DFT results

Ti3GeO8 (space group Cm), +3% biaxial strain in the (100) plane, other dimensions held / PBEsol / electron effective mass 0.89 mₑ
K2NiF4-type strontium orthotitanate, +2% biaxial strain in the (110) plane / PW91 (remark: doubtful) / electron effective mass 0.64 mₑ
Ga6P5As (space group C222) / LDA (remark: doubtful) / electron effective mass 0.40 mₑ
SrCaTiSnO6 (space group Pmm2) / r2SCAN (remark: doubtful) / electron effective mass 1.99 mₑ
NaCl-type sodium bromide, at 3 GPa / RPBE / electron effective mass 0.33 mₑ
Ca2OF2 (space group Cmmm) / PBE+D3 / electron effective mass 0.60 mₑ
MgO (space group Fm-3m) / PBE / electron effective mass 0.35 mₑ
copper(I) tetrachloroaluminate (space group P2/m), -1.2% uniaxial strain along [100] / r2SCAN / electron effective mass 0.48 mₑ
gold(I) bromide, two-dimensional structure / LDA / electron effective mass 1.78 mₑ
brownmillerite-type Sr2In2O5, -0.8% uniaxial strain along [100] / r2SCAN / electron effective mass 0.32 mₑ
InGa7P5As3 (space group Cm), +2% uniaxial strain along [010], other dimensions held / PBE / electron effective mass 0.05 mₑ
Sr2LaTaO6 (space group Pmm2) / PBE / electron effective mass 0.53 mₑ